DFT results

formula, case, method, remark, "shortest chlorine–tungsten distance, from the molecule to the surface [Å]", closest approach of the molecule's Mo to any inhibitor C atom [Å], vertical distance of the precursor's Mo above the undisturbed layer's highest heavy atom [Å], net molecular charge in the adsorbed state (Bader partitioning) [e]
clean (110) facet of W, "MoCl5 adsorbed on a full inhibitor layer of benzenethiol (bound by PhSH → C6H5* + S* + ½ H2; 2.0 per nm²), simulation cell cross-section 1.48 nm²", r²SCAN+rVV10, "the inhibitors move aside, over an unknown barrier", 2.46, 2.30, 0.6, -1.25